With CCSD(T) with measured sublimation enthalpies and rev-vdW-DF2's formation energy of the solid, we obtain for the reaction 2 Ni(acac)2(g) + 7 AlI3(g) + 13/2 H2(g) → Ni2Al3(s) + 4 Al(acac)I2(g) + 13 HI(g) (acac: acetylacetonate) an enthalpy of reaction at 298 K of -0.41 eV.

With ωB97M(2) with measured sublimation enthalpies, we obtain for the reaction RhCp(CO)2(g) + 1/2 CH3OH(g) → Rh(s) + CpH(g) + 1/2 HCHO(g) + 2 CO(g) (remark: the same calculation in ωB97M-V missed its lab check) an enthalpy of reaction at 298 K of 1.52 eV.

With ωB97M-V with measured sublimation enthalpies, we obtain for the reaction Ni(dmap)2(g) + 2 Al(CH3)3(g) → Ni(s) + 2 Al(dmap)(CH3)2(g) + C2H2(g) + 2 H2(g) (dmap: 1-dimethylamino-2-propoxide) (remark: this method missed its lab check) an enthalpy of reaction at 298 K of -1.52 eV.

With ωB97M(2) with measured sublimation enthalpies and rev-vdW-DF2's formation energy of the solid, we obtain for the reaction Sc(Me-amd)Cp2(g) + SiH3CH3(g) → ScSi(s) + 5/2 CpH(g) + 3/2 HCN(g) + 9/4 H2(g) + 1/4 N2(g) + CH4(g) (Me-amd: N,N'-dimethylacetamidinate) (remark: the same calculation in ωB97M-V missed its lab check) an enthalpy of reaction at 298 K of 4.98 eV.

With CCSD(T) with measured sublimation enthalpies, we obtain for the reaction 1/2 [Cu(Me-amd)]2(g) + 5/2 H2O2(g) → Cu(s) + CH3NC(CH3)NCO(g) + 4 H2O(g) (Me-amd: N,N'-dimethylacetamidinate) an enthalpy of reaction at 298 K of -7.44 eV.

Calculations on the reaction MoH2Cp2(g) + 2 SiH3CH3(g) → MoSi2(s) + CpH(g) + 7/2 C2H2(g) + 11/2 H2(g) with ωB97M(2) with measured sublimation enthalpies and rev-vdW-DF2's formation energy of the solid (remark: the same calculation in ωB97M-V missed its lab check) yield an enthalpy of reaction at 298 K of 6.84 eV.

Calculations on the reaction TiCpCl3(g) + 3 SiH4(g) → TiSi2(s) + CpH(g) + SiCl2(g) + 5 H2(g) + HCl(g) with CCSD(T) with measured sublimation enthalpies and rev-vdW-DF2's formation energy of the solid yield an enthalpy of reaction at 298 K of 2.30 eV.

Calculations on the reaction 3 MoO2Br2(g) + 2 Si2H6(g) → Mo(s) + 2 MoOBr3(g) + 4 SiO(g) + 6 H2(g) with ωB97M-V with measured sublimation enthalpies (remark: this method missed its lab check) yield an enthalpy of reaction at 298 K of 2.78 eV.

Calculations on the reaction 2 WOCl4(g) → W(s) + WO2Cl2(g) + 3 Cl2(g) with CCSD(T) with measured sublimation enthalpies yield an enthalpy of reaction at 298 K of 6.63 eV.

With ωB97M(2) with measured sublimation enthalpies and rev-vdW-DF2's formation energy of the solid, we obtain for the reaction Co(tmeda)Cl2(g) + 3 SiH2I2(g) → CoSi2(s) + tmeda(g) + SiCl2(g) + 3 H2(g) + 3 I2(g) (tmeda: tetramethylethylenediamine) (remark: the same calculation in ωB97M-V missed its lab check) an enthalpy of reaction at 298 K of 4.23 eV.

With ωB97M(2) with measured sublimation enthalpies and rev-vdW-DF2's formation energy of the solid, we obtain for the reaction [Al(N(CH3)2)3]2(g) + 1/2 [RhCl(CO)2]2(g) → RhAl(s) + Al(N(CH3)2)2Cl(g) + 4 CH3NCH2(g) + 2 CO(g) + 2 H2(g) (remark: the same calculation in ωB97M-V missed its lab check) an enthalpy of reaction at 298 K of 5.51 eV.

With ωB97M(2) with measured sublimation enthalpies, we obtain for the reaction Ru(hfac)2(CO)2(g) + 18 H2O(g) → Ru(s) + 12 CO2(g) + 13 H2(g) + 12 HF(g) (hfac: hexafluoroacetylacetonate) (remark: the same calculation in ωB97M-V missed its lab check) an enthalpy of reaction at 298 K of -0.64 eV.

Calculations on the reaction Ni(iPr-dad)2(g) + Al(CH3)3(g) → NiAl(s) + 4 CH3CH(CH3)NCH2(g) + 2/3 CH3CCH(g) + 1/2 C2H4(g) + 1/6 H2(g) (iPr-dad: 1,4-diisopropyl-1,4-diazabutadiene) with ωB97M-V with measured sublimation enthalpies and rev-vdW-DF2's formation energy of the solid (remark: this method missed its lab check) yield an enthalpy of reaction at 298 K of 1.30 eV.

With ωB97M(2) with measured sublimation enthalpies, we obtain for the reaction Ir(CH2CHCH2)(CO)3(g) + 3 (CH3)2NNH2(g) → Ir(s) + 3 CH3NCH2(g) + 3 HCN(g) + 3 CO(g) + 11/2 H2(g) (remark: the same calculation in ωB97M-V missed its lab check) an enthalpy of reaction at 298 K of 5.56 eV.

Calculations on the gas-to-solid reaction forming one WSi2(s) from W(C6H6)2(g) and 2 SiH4(g), with 2 C6H6(g) and 4 H2(g) as by-products with CCSD(T) with measured sublimation enthalpies and rev-vdW-DF2's formation energy of the solid yield an enthalpy of reaction at 298 K of -3.77 eV.

Calculations on the reaction 5 MoO2Cl2(g) + 18 SiH3N(CH3)2(g) → Mo5Si3(s) + 18 HN(CH3)2(g) + 5 SiCl2(g) + 10 SiO(g) + 18 H2(g) with ωB97M(2) with measured sublimation enthalpies and rev-vdW-DF2's formation energy of the solid (remark: the same calculation in ωB97M-V missed its lab check) yield an enthalpy of reaction at 298 K of 13.62 eV.

Calculations on the reaction Pt(CH3)2(cod)(g) + CH3CH(CH3)OH(g) → Pt(s) + CH3C(CH3)O(g) + 5 C2H2(g) + 5 H2(g) (cod: 1,5-cyclooctadiene) with CCSD(T) with measured sublimation enthalpies yield an enthalpy of reaction at 298 K of 11.21 eV.

With ωB97M(2) with measured sublimation enthalpies and rev-vdW-DF2's formation energy of the solid, we obtain for the reaction 5 TiCpCl3(g) + 21 SiH3Cl(g) → Ti5Si3(s) + 5 CpH(g) + 18 SiH2Cl2(g) + 11 H2(g) (remark: the same calculation in ωB97M-V missed its lab check) an enthalpy of reaction at 298 K of 3.11 eV.

With ωB97M-V with measured sublimation enthalpies and rev-vdW-DF2's formation energy of the solid, we obtain for the reaction Cu(hfac)(vtms)(g) + 2 Al(CH3CH(CH2)CH3)3(g) → CuAl2(s) + vtms(g) + 19/8 CH3C(CH2)CH3(g) + 13/2 CH2CCH2(g) + 2 H2O(g) + 6 HF(g) (hfac: hexafluoroacetylacetonate, vtms: vinyltrimethylsilane, SiC5H12) (remark: this method missed its lab check) an enthalpy of reaction at 298 K of 11.99 eV.

With ωB97M-V with measured sublimation enthalpies and rev-vdW-DF2's formation energy of the solid, we obtain for the reaction Al(CH3CH(CH2)CH3)3(g) + Ru(chd)(CO)3(g) → RuAl(s) + chd(g) + 3 CH3C(CH2)CH3(g) + 3 CO(g) + 3/2 H2(g) (chd: 1,3-cyclohexadiene) (remark: this method missed its lab check) an enthalpy of reaction at 298 K of 2.11 eV.

Calculations on the reaction Ru(acac)2(CO)2(g) + 11/6 SiH3Cl(g) → RuSi(s) + 1/6 SiHCl3(g) + 2 CH3CHO(g) + 4/3 CH3CCH(g) + 2/3 SiCl2(g) + 4 CO(g) + 3 H2(g) (acac: acetylacetonate) with ωB97M(2) with measured sublimation enthalpies and rev-vdW-DF2's formation energy of the solid (remark: the same calculation in ωB97M-V missed its lab check) yield an enthalpy of reaction at 298 K of 5.83 eV.

With ωB97M(2) with measured sublimation enthalpies and rev-vdW-DF2's formation energy of the solid, we obtain for the reaction Ti(CH3)2Cp2(g) + 3/2 SiH3Cl(g) → TiSi(s) + 16/7 CpH(g) + 1/2 SiHCl3(g) + 2 H2(g) + 4/7 CH4(g) (remark: the same calculation in ωB97M-V missed its lab check) an enthalpy of reaction at 298 K of 0.38 eV.

With ωB97M(2) with measured sublimation enthalpies and rev-vdW-DF2's formation energy of the solid, we obtain for the reaction Ni(tmeda)Cl2(g) + 5 SiH2Cl2(g) → NiSi(s) + tmeda(g) + 4 SiHCl3(g) + 3 H2(g) (tmeda: tetramethylethylenediamine) (remark: the same calculation in ωB97M-V missed its lab check) an enthalpy of reaction at 298 K of -1.48 eV.

Calculations on the reaction Co(CH2CHCH2)(CO)3(g) + 1/4 chd(g) → Co(s) + 3/4 C6H6(g) + 3 CO(g) + 5/4 H2(g) (chd: 1,3-cyclohexadiene) with ωB97M(2) with measured sublimation enthalpies (remark: the same calculation in ωB97M-V missed its lab check) yield an enthalpy of reaction at 298 K of 3.51 eV.

Calculations on the reaction Ti(CH3CH(CH3)O)4(g) + 3 Al(CH3)3(g) → Al3Ti(s) + 4 CH3CHCH2(g) + 5/3 CH3CCH(g) + 4 CO(g) + 73/6 H2(g) with ωB97M(2) with measured sublimation enthalpies and rev-vdW-DF2's formation energy of the solid (remark: the same calculation in ωB97M-V missed its lab check) yield an enthalpy of reaction at 298 K of 15.70 eV.

Calculations on the reaction Ni(acac)2(g) + 5 AlH(CH3)2(g) → NiAl3(s) + 2 Al(acac)(CH3)2(g) + 5/2 H2(g) + 6 CH3(g) (acac: acetylacetonate) with ωB97M(2) with measured sublimation enthalpies and rev-vdW-DF2's formation energy of the solid (remark: the same calculation in ωB97M-V missed its lab check) yield an enthalpy of reaction at 298 K of 2.67 eV.